{"formula": "amorphous HfO2 with 6.7 OH per nm²", "case": "tetrakis(dimethylamido)hafnium adsorbed on a full inhibitor layer of butyltrihydroxysilane (bound by Si(nBu)(OH)3 + OH* → SiC4H11O3* + H2O; 4.2 per nm²), less one molecule per cell,, 1.19 nm² cell, gas at 10 Pa", "xc": "transition-state theory on ωB97M-V//r2SCAN+rVV10", "remark": "not checked against measurements; one patch of a glass that a learned potential made; the reference layer relaxed to a lower form; with estimated vibrations", "log10 of the equilibrium fractional coverage by the intact molecule, ignoring reactions (250 °C)": -6.0}
{"formula": "clean tungsten (110) surface", "case": "reaction ZrCp(NMe2)3 → C11H22N3Zr* + H* (by C-H scission; ZrCp(NMe2)3 = (cyclopentadienyl)tris(dimethylamido)zirconium) at a full inhibitor layer of butanethiol (bound by BuSH → C4H9S* + ½ H2; 6.1 per nm²), 10 Pa gas pressure, 1.48 nm² cell", "xc": "transition-state theory on rev-vdW-DF2//r2SCAN+rVV10", "remark": "not checked against measurements; from a constrained structure, not a true saddle; the final products' energy is unknown; with estimated vibrations", "log10 of the net rate per site in s⁻¹, ignoring competing reactions (150 °C)": -87.8, "log10 of the net rate per site in s⁻¹, ignoring competing reactions (250 °C)": -72.4, "log10 of the net rate per site in s⁻¹, ignoring competing reactions (350 °C)": -61.9}
{"formula": "hydroxylated monoclinic ZrO2(-111), with 4.5 bridging OH per nm², carrying the product of O-H* + Ru(dmpd)2 → O-Ru(dmpd)* + Hdmpd", "case": "reaction Ru(dmpd)* + H2 → RuH(dmpd)* + H* (with that H on an atom that held the fragment), 10 Pa gas pressure, 1.33 nm² cell", "xc": "transition-state theory on rev-vdW-DF2//r2SCAN+rVV10", "remark": "not checked against measurements; the precursor's own reaction is doubtful", "log10 of the reverse rate constant in s⁻¹ (250 °C)": 7.1}
{"formula": "clean platinum (111) surface", "case": "HfCl4 adsorbed on a full inhibitor layer of butanal (bound by butanal → C4H7O* + ½ H2; 5.4 per nm²), less one molecule per cell,, 10 Pa gas pressure, 1.67 nm² cell", "xc": "transition-state theory on r2SCAN+rVV10", "remark": "not checked against measurements; the reference layer relaxed to a lower form; with estimated vibrations", "log10 of the equilibrium fractional coverage by the intact molecule, ignoring reactions (250 °C)": -0.4}
{"formula": "fluorine-functionalized amorphous SiO2 at a coverage of 4.1 F/nm²", "case": "reaction F* + Hf(MeCp)2Me(OMe) → Me* + Hf(MeCp)2F(OMe) (Hf(MeCp)2Me(OMe) = methoxo(methyl)bis(methylcyclopentadienyl)hafnium), simulation cell cross-section 1.45 nm²", "xc": "HSE06-D3(BJ)//r2SCAN+rVV10", "remark": "not checked against measurements; one patch of a glass that a learned potential made; the slab has a lower form", "reaction energy (from the separated reactants to the adsorbed products) [eV]": -1.51, "reaction energy (from the separated reactants to the separated products) [eV]": -0.76, "desorption energy of the gaseous product [eV]": 0.75}
{"formula": "clean (100)-oriented TiN surface", "case": "reaction C4H10N* → C4H8 + NH2* at a full inhibitor layer of butylamine (bound by BuNH2 → C4H10N* + ½ H2; 5.6 per nm²), simulation cell cross-section 1.78 nm²", "xc": "r2SCAN+rVV10", "length of the new H-N bond in the product [Å]": 1.01}
{"formula": "clean copper (111) surface", "case": "reaction Ru(chd)(CO)3 → Ru(CO)3* + chd* (Ru(chd)(CO)3 = tricarbonyl(1,3-cyclohexadiene)ruthenium) at a full inhibitor layer of butanethiol (bound by BuSH → C4H9S* + ½ H2; 6.1 per nm²), 10 Pa gas pressure, 1.48 nm² cell", "xc": "transition-state theory on r2SCAN+rVV10", "remark": "not checked against measurements; a surface atom is drawn up, over an unknown barrier; from a constrained structure, not a true saddle; its electronic state is in doubt; the top may be a constrained point on the way into the layer; with estimated vibrations", "Arrhenius activation energy of the reaction from the adsorbed state (250 °C) [eV]": 3.84, "log10 of the prefactor of the reaction from the adsorbed state in s⁻¹ (250 °C)": 12.5, "log10 of the rate constant of the reaction from the adsorbed state in s⁻¹ (250 °C)": -24.5, "log10 of the reaction probability per collision (250 °C)": -40.1}
{"formula": "native oxide of tungsten, modeled as amorphous WO3 with 4.1 OH per nm²", "case": "reaction O-[C5H13O2Si]* + MoO2Cl2 → O-MoO2Cl* + [C5H13O2Si]Cl at a full inhibitor layer of trimethoxy(propyl)silane (bound by Si(nPr)(OMe)3 + H* → SiC5H13O2* + CH4O; 2.0 per nm²), simulation cell cross-section 1.46 nm²", "xc": "HSE06-D3(BJ)//r2SCAN+rVV10", "remark": "not checked against measurements; an unconfirmed saddle; one patch of a glass that a learned potential made", "transition-state energy (relative to the separated reactants) [eV]": 1.03, "activation barrier (from the adsorbed state) [eV]": 1.77}
{"formula": "w-CoO(0001) with a bridging OH density of 5.7 × 10¹⁴ cm⁻² (Co native oxide model)", "case": "bis(ethylcyclopentadienyl)ruthenium adsorbed on a full inhibitor layer of butylphosphonic acid (bound by BuPO3H2 → PC4H10O3* + H*; 2.8 per nm²), simulation cell cross-section 1.40 nm²", "xc": "optB88-vdW//r2SCAN+rVV10", "remark": "not checked against measurements; this method nearly closes the oxide's gap", "molecular adsorption energy (negative if bound) [eV]": -1.30}
{"formula": "clean molybdenum (110) surface", "case": "reaction Ta(NtBu)(NMe2)3 → C10H26N4Ta* + H* (by C-H scission; Ta(NtBu)(NMe2)3 = (tert-butylimido)tris(dimethylamido)tantalum) at a full inhibitor layer of butanethiol (bound by BuSH → C4H9S* + ½ H2; 5.9 per nm²), less one molecule per cell,, simulation cell cross-section 1.54 nm²", "xc": "r2SCAN+rVV10", "remark": "not checked against measurements; from a constrained structure, not a true saddle", "transition-state energy (relative to the separated reactants) [eV]": 2.64, "shift of the transition-state energy by the inhibitor (inhibited less uninhibited surface, each at its best site) [eV]": 6.14}
{"formula": "clean ruthenium (0001) surface", "case": "reaction [C4H9O3Si]H* + RuO4 → [C4H9O3Si]RuO3(OH)* at a full inhibitor layer of butyltrihydroxysilane (bound by Si(nBu)(OH)3 → SiC4H11O3* + ½ H2; 5.1 per nm²), less one molecule per cell,, simulation cell cross-section 1.57 nm²", "xc": "rev-vdW-DF2//r2SCAN+rVV10", "remark": "not checked against measurements; the reference layer relaxed to a lower form; the top may be a constrained point on the way into the layer", "transition-state energy (relative to the separated reactants) [eV]": -2.03}
{"formula": "amorphous Al2O3 with 7.2 OH per nm²", "case": "reaction Mo(CO)6 → Mo(CO)5* + CO at a full inhibitor layer of octylphosphonic acid (bound by OctPO3H2 → OctPO3H2*; 4.5 per nm²), less one molecule per cell,, 1.11 nm² cell", "xc": "r2SCAN+rVV10", "remark": "an unconfirmed saddle; one patch of a glass that a learned potential made; the reference layer relaxed to a lower form; the slab has a lower form", "reacting Mo-O distance at the transition state [Å]": 3.59, "reacting Mo-C distance at the transition state [Å]": 2.89}